Calculated properties

## Na2TaNbO6 in R3
vdW-DF-C09 results
average volume per atom: 11.9 Å^3/atom

## Hf2NbTa2C5 in Imm2, +1.5% shear strain between [100] and [001]
r2SCAN meta-GGA results
E(ε) − E(0): 2.170 meV per atom
shear component of the stress tensor: 3.974 GPa